First-principles data

a free pair of neutral magnesium and lanthanum atoms (lowest electronic state found, unrestricted calculation) was studied in scalar-relativistic r2SCAN, where its ⟨S²⟩ value at R = 2 Å equals 0.85, its ⟨S²⟩ value at R = 2.2 Å equals 3.92, its ⟨S²⟩ value at R = 2.4 Å equals 3.85, its ⟨S²⟩ value at R = 2.6 Å equals 3.79 and its ⟨S²⟩ value at R = 2.8 Å equals 3.76. Within scalar-relativistic r2SCAN, a free pair of neutral scandium and manganese atoms (lowest electronic state found, unrestricted calculation) is found to have a ⟨S²⟩ value at R = 0.2 Å of 2.00, a ⟨S²⟩ value at R = 0.25 Å of 2.01, a ⟨S²⟩ value at R = 0.3 Å of 2.01, a ⟨S²⟩ value at R = 0.35 Å of 2.01, a ⟨S²⟩ value at R = 0.4 Å of 2.01 and a ⟨S²⟩ value at R = 0.45 Å of 2.01. Within scalar-relativistic r2SCAN, a free pair of neutral zirconium and lutetium atoms (lowest electronic state found, unrestricted calculation) is found to have a ⟨S²⟩ value at R = 1.4 Å of 3.76, a ⟨S²⟩ value at R = 1.5 Å of 3.77, a ⟨S²⟩ value at R = 1.6 Å of 3.78, a ⟨S²⟩ value at R = 1.8 Å of 0.78, a ⟨S²⟩ value at R = 2 Å of 0.76 and a ⟨S²⟩ value at R = 2.2 Å of 3.91. a free pair of neutral aluminum and thallium atoms (lowest electronic state found, unrestricted calculation) was studied in scalar-relativistic r2SCAN, where its ⟨S²⟩ value at R = 0.25 Å equals 0.00, its ⟨S²⟩ value at R = 0.3 Å equals 0.00, its ⟨S²⟩ value at R = 0.35 Å equals 0.00, its ⟨S²⟩ value at R = 0.4 Å equals 0.00, its ⟨S²⟩ value at R = 0.45 Å equals 0.00 and its ⟨S²⟩ value at R = 0.5 Å equals 0.00.